First-principles data

tetragonal Ti2VPt (space group P4/mmm), in the unit cell of Hf2VPt by GGA-PBEsol => ρ_ab (phonon-limited, 300 K) 35.96 micro-ohm cm, phonon contribution to the c-axis resistivity at room temperature 61.28 micro-ohm cm, total EPC strength λ 0.747, mean free path of electrons at room temperature 2.249 nm
AgBO2 (space group I-42d) by rSCAN => calculated band-gap energy 1.70 eV
rhombohedral Sb2Se2Te (space group R3m) by r2SCAN+rVV10 => formation energy from the elements -0.23 eV/atom
Zn3WN4 (space group I-42m) by r²SCAN => formation energy from the elements -0.41 eV/atom
trigonal SrInP (space group P3m1) by GGA-PBEsol => formation energy from the elements -0.69 eV/atom
monoclinic BaSn2O3 (space group C2/c) by TASK (remark: doubtful) => effective mass of electrons 0.57 m_0
monoclinic CsTl2InBr4 (space group P2/m) by PET-MAD-S 1.6 (machine-learned potential) => lowest zone-center optical phonon frequency (negative if imaginary) -42.58 1/cm
tetragonal Nb4Co4Ga2BiSb (space group I-4) by PET-OMat-S (machine-learned potential) => formation energy from the elements -0.27 eV/atom